r2SCAN (VASP) gives C interstitial at the (111) coherent twin boundary in cubic gold (No. 225) (relative to the most stable bulk site) (remark: not checked against measurements) an E_seg (1.1 Å from the fault midplane, coordinated by 6 Au) of -0.031 eV, an E_seg (1.8 Å from the fault midplane, coordinated by 4 Au) of -0.081 eV, an E_seg (3.0 Å from the fault midplane, coordinated by 4 Au) of -0.036 eV, an E_seg (4.2 Å from the fault midplane, coordinated by 4 Au) of -0.004 eV and an E_seg (6.0 Å from the fault midplane, coordinated by 6 Au) of 0.214 eV.

DFT-PBEsol predicts that a foreign Zn atom on the (111) crystal face of cubic copper (No. 225) ((557) vicinal, no reconstruction, ⟨110⟩/{100} steps, terrace width 12.4 Å, Zn–Zn separation 7.6 Å parallel to the step, energy zero: Zn_Cu in the surface layer at mid-terrace) (remark: not checked against measurements) has a relative energy of the solute on a step-edge Cu lattice site of -0.06 eV, an E_site (solute replacing top-layer Cu at the step foot) of 0.10 eV, a site energy of the solute adsorbed at the step, with a bulk reservoir for the extra copper atom of 0.13 eV and an energy of the terrace adatom site, with the extra Cu atom at its bulk chemical potential of 0.71 eV.

r2SCAN+rVV10 on rescaled PBEsol geometries gives a foreign Bi atom on the (110) crystal face of cubic molybdenum (No. 229) (referenced to substitutional Bi on a mid-terrace Mo site in the topmost layer, unreconstructed stepped (5 4 -1) with 11.5 Å terraces and step edges parallel to [1-11], one Bi every 8.1 Å along the step direction) (remark: not checked against measurements; the guest largely left this site as it relaxed) an E_site (solute replacing top-layer Mo at the step foot) of 1.45 eV.